First-principles data

| crystal | symmetry | case | method | remark | result |
|---|---|---|---|---|---|
| clean a-InGaZnO4 slab | - | surface Zn atom (bonded to 3 O, and to N of the adsorbate; 1.6 Å below the adsorbate-free surface's top heavy atom) beside intact adsorbed Sn(NMe2)4, adsorption density 0.86 nm⁻² | r2SCAN on r2SCAN+rVV10 geometries | one small patch, and a learned potential made the glass | ground-state Bader charge of Zn 1.24 e; Q_Bader of Zn (final state, incl. core-hole charge) 1.81 e |
| wurtzite ZnO | P6_3mc | substitutional osmium on the zinc site (Os_Zn), charge +2, atom: Zn with 3 O at 1.90 Å, 5.3 Å from the defect | r2SCAN | - | ground-state Bader charge of Zn 1.23 e; change in Zn Bader charge relative to the perfect crystal -0.04 e |